Computed values

Q: What does PBEsol+D3(BJ) give for tetragonal ordered LiZnSb0.5P0.5 in P-4m2?
A: The LiZnP–LiZnSb mixing energy (F-43m endmembers as reference) is 36.98 meV atom⁻¹.